Calculated properties

Formula  Method  d_min (film–substrate) [angstrom]  Dipole potential step across the interface [eV]
IrO2(110)/TiO2(100) [P42/mnm] interface, fit 3  r2SCAN+rVV10  1.90  -0.144